Simulation summary

Ba2IrO6 (Fm-3m); r²SCAN; formation energy per atom: -1.74 eV atom⁻¹
rhombohedral Ga3AlP3Sb (R3m, #160); HSE06; lattice parameter a: 3.983 Å; cell length c: 39.13 Å; ρ: 4.178 g/cm³; average nearest-neighbor distance ⟨dNN⟩: 2.396 Å; smallest interatomic separation: 2.352 Å
V6Fe7 (R-3m), (10-11) surface, 7.8 Å film; r²SCAN (remark: doubtful); magnetization M: 1.18 Bohr magnetons per atom
Ca3Mg2In3 (Immm); PBEsol; lowest zone-centre optic mode frequency (negative when imaginary): 52.19 1/cm
Ga4Se3S (Cm), sheet, 1 layer; PBEsol+D3 (remark: doubtful: it includes the strain energy of another functional's geometry); formation energy per atom: -0.54 eV atom⁻¹
orthorhombic MgOsO4 (Cmmm, #65); MS-B86bl; formation energy per atom: -1.36 eV atom⁻¹
rhombohedral Ba3W2O9 (R-3c, #167), tellurium-on-tungsten substitution (TeW), 1 in 4; HSE06; calculated max. energy gap near EF: 5.141 eV; calculated gap between the highest occupied and lowest unoccupied levels: 5.141 eV
Zr2TiS6, neutral zirconium-site vacancy (VZr) in a sheet, 27-atom cell; MGGAC (remark: doubtful); electron affinity (EA): 5.74 eV